DFT results

copper dialuminide (space group I4/mcm), bound Ar–vacancy pair, with the vacancy on the Cu site, / DFT (r2SCAN) (remark: not checked against measurements; the small cell strains the interstitial, raising its energy) / log10 of the vacancy concentration per host atom required to trap 50% of the Ar at 100 °C: -24.1 / log10 of the vacancy concentration per host atom required to trap 50% of the Ar at 400 °C: -13.9 / log10 of the vacancy concentration per host atom required to trap 50% of the Ar at 800 °C: -9.2